With HSE06 hybrid DFT, we obtain for La2Zr2O7 [C2/m] (-1.5% biaxial strain in the (001) plane) a longest distance from O to its first shell of neighbours of 2.043 Å and a strain normal to the (001) plane of 1.995 %.

Calculations on C16H10ZnN4O2 [P-1, No. 2] (at 6 gigapascals) with HSE06+D3 yield a longest distance from O to its first shell of neighbours of 1.291 Å and a change in volume of -18.58 %.

With r2SCAN meta-GGA, we obtain for RhAgP2O8 [C2/m] (+1% biaxial strain in the (001) plane) a longest distance from O to its first shell of neighbours of 1.567 Å and a strain normal to the (001) plane of -0.874 %.

Calculations on wolframite-type gallium orthotantalate (under biaxial strain of +1% in the (010) plane) with HSE06 hybrid DFT yield a longest distance from O to its first shell of neighbours of 2.116 Å and a strain normal to the (010) plane of -0.898 %.